Computed values

When the nearest metal to an H on metal at an O vacancy holding one H (charge -1; with two electrons trapped on metals) in a-InGaZnO4 at a low density of 5.24 g/cm³ is calculated with r2SCAN ΔSCF (remark: not checked against measurements; a learned potential made the glass; without the cell's charged background, about 0.2 eV higher per unit of positive charge; some sites may ionize in a larger cell; some sites include a lasting rearrangement of the glass; most sites are probably less stable than at charge +1), the average Ga 2p chemical shift at 15 gallium sites from the mean gallium binding energy in the defect-free film is -0.02 eV, the Ga 2p XPS binding-energy shift from the element's average in the defect-free film (lowest of 15 sites occupied by Ga) is -0.45 eV, the shift in Ga 2p core-electron binding energy (ΔCEBE) from the Ga average of the film without defects, maximum of 15 gallium sites is 0.53 eV, the Ga 2p core-level shift (CLS) from the mean Ga 2p binding energy of the defect-free film, averaged over the 12 sites with 3 O and 1 H nearest neighbours is 0.02 eV and the Ga 2p core-level shift (CLS) from the mean Ga 2p binding energy of the defect-free film, averaged over the 3 sites with 4 O and 1 H nearest neighbours is -0.20 eV.